formula & space group & functional & result \\
\hline
rubidium bismuth copper bromide (RbBiCuBr6) & No. 1 & r2SCAN+rVV10 shifted to the HSE06 gap & theoretical E_onset − Eg 0.04 eV; absorption threshold for vertical transitions at α = 10 μm⁻¹ 4.43 eV; linear absorption coefficient (direct transitions, 589 nm) 1.1 per μm; theoretical maximum power conversion efficiency of a 0.5 μm thick solar cell from direct absorption 23.6 % \\
palladium platinum indium germanide (PdPt4InGe) & No. 123 & r2SCAN & ωp 4.90 eV; vF,rms 6.64 ×10⁵ m/s; ρ0 × λ 14.6 ×10⁻¹⁶ Ω m²; ħω_p,min 4.50 eV; highest plasma frequency ωp in any direction 5.09 eV; ρ × λ (best axis) 13.5 ×10⁻¹⁶ Ω m² \\
strontium yttrium chromium oxide (SrYCr2O8) & No. 22 & r2SCAN+U shifted to the HSE06 gap & zero-frequency electronic refractive index 2.20; clamped-ion dielectric permittivity ε(∞) 4.84; optical constant n at 589 nm 1.39; long-wavelength refractive-index anisotropy 0.064; birefringence Δn at 589 nm 1.023; absorption threshold for vertical transitions at α = 1 μm⁻¹ 1.73 eV \\
cadmium manganese chromium selenide (CdMnCr4Se8) & No. 216 & r2SCAN & avg. Bader vol. (Cd) 21.3 Å^3; avg. Bader vol. (Mn) 15.7 Å^3; avg. Bader vol. (Cr) 10.9 Å^3; avg. Bader vol. (Se) 28.6 Å^3 \\
rubidium zinc tin fluoride (Rb2ZnSnF6) & No. 225 & HSE06 & theoretical bandgap 4.5 eV \\
HgAl2S4 & Fd-3m & r2SCAN & bulk modulus B 88.1 GPa \\
CuWO4 & P-1 & r2SCAN & stiffness coefficient c45 -15.7 GPa; stiffness coefficient c46 2.5 GPa; stiffness coefficient c56 5.1 GPa \\
Pt5Cu4Zn intermetallic & No. 123 & r2SCAN & C_abs/V of a small sphere in water (400–700 nm) 18 μm²/μm³; C_abs/V of a small sphere in water (700–1350 nm) 4.2 μm²/μm³ \\